1. MgGeO3(110) (C2/c)/SnSb2Te4(0001) (R-3m) stack: r²SCAN+rVV10 work of interfacial separation 0.302 J m-2, minimum distance across the interface d_min 3.07 Å, interface dipole potential step ΔV 0.258 eV
2. Pnma SrCaSi(001) on P21/c TaON(100): r²SCAN+rVV10 with HSE06 band edges valence band offset of SrCaSi with respect to TaON 2.02 eV, conduction band offset of SrCaSi with respect to TaON -0.213 eV
3. SrTiO3(100) (Pm-3m)/CdSe(100) (F-43m) stack: r²SCAN+rVV10 work of interfacial separation 0.680 J m-2, minimum distance across the interface d_min 2.19 Å, interface dipole potential step ΔV -1.96 eV
4. BiOCl monolayer contacted by TiC(100): r²SCAN+rVV10 with HSE06 band edges (remark: this method failed a lab check: a barrier's change between two contacts, against spectra) hole Schottky barrier 3.62 eV
5. monolayer GaSe stacked on monolayer TeO2: r²SCAN+rVV10 with HSE06 band edges (remark: this method failed a lab check: barrier for holes) valence band offset of TeO2 with respect to GaSe -0.297 eV
6. P42/mnm IrO2(100) on P2/c ZnWO4(010): r²SCAN+rVV10 minimum distance across the interface d_min 1.95 Å, interface dipole potential step ΔV 0.812 eV
7. CuBSe2(110) (I-42d)/BaSnO3(110) (Pm-3m) interface: r²SCAN+rVV10 with HSE06 band edges valence band offset of CuBSe2 with respect to BaSnO3 2.78 eV, conduction band offset of CuBSe2 with respect to BaSnO3 2.54 eV
8. ZrS2(0001) (P-3m1)/CeO2(111) (Fm-3m) stack: r²SCAN+rVV10 work of interfacial separation 0.434 J m-2, minimum distance across the interface d_min 3.30 Å, interface dipole potential step ΔV -0.450 eV